Simulation summary

crystal & space group & system & theory & remark & result \\
\hline
Al3PAs2 & P3m1 & neutral P vacancy, under +1.2% of biaxial strain in the (0001) plane ({111} on the underlying cubic axes), 24-atom cell, from the pure elements & LDA & doubtful: it includes the strain energy of another functional's geometry & formation energy 4.03 eV \\
orthorhombic TiNbB$_2$ & Amm2, orthorhombic & (010) face, thickness t = 9.8 Å & LDA & - & calculated band gap 0.00 eV \\
monoclinic CoNiBr$_4$ & P2/m, monoclinic & 2D sheet, 2 ML & RPBE & - & electron affinity 5.38 eV \\
hexagonal boron phosphide & P6$_3$/mmc, hexagonal & 2D sheet, 2 ML & rev-vdW-DF2 & doubtful: the k-points may have missed a band edge, or a crossing of bands & ionization potential 5.36 eV \\
orthorhombic InAlPSb & Pmm2, orthorhombic & - & PBEsol & - & lattice constant a 4.205 Å; lattice constant b 4.274 Å; lattice constant c 6.004 Å \\
cadmium orthostannate & - & slab cut parallel to the (010) plane, approximately 10 Å thick, with Mg on the outermost Cd sites & PBEsol+U & - & electron affinity 5.16 eV \\
orthorhombic Ge$_2$SnSiO$_8$ & Immm, orthorhombic & neutral missing Ge atom, 36-atom supercell & PBE+D3 & - & net spin moment of the cell 3.926 μB; largest spin moment on one atom 0.565 μB \\
tetragonal Ba$_2$SrTi$_3$O$_9$ & P4mm, tetragonal & neutral missing O atom (site 6 of 6), 30-atom simulation cell, with respect to the elemental phases & LAK & doubtful: it includes the strain energy of another functional's geometry & formation energy 6.09 eV \\
triclinic SnGeBi$_4$Te$_8$ & P-1, triclinic & 2D sheet, 1L & LDA & doubtful: it includes the strain energy of another functional's geometry & formation energy -0.11 eV/atom \\
TiSi3C4 & R3m & - & SCAN & - & calculated widest gap near the Fermi level 1.370 eV; calculated gap between filled and empty levels 1.370 eV \\
alpha-germanium monotelluride & - & (11-20) face, thickness t = 10.4 Å & PBEsol & - & ionization potential 4.71 eV \\
rhombohedral ordered Ga$_{0.6}$Al$_{0.4}$As & R3m, rhombohedral & neutral missing As atom (site 3 of 5), 40-atom simulation cell, with respect to the elemental phases & PBEsol+D3(BJ) & doubtful: it includes the strain energy of another functional's geometry & formation energy 3.45 eV \\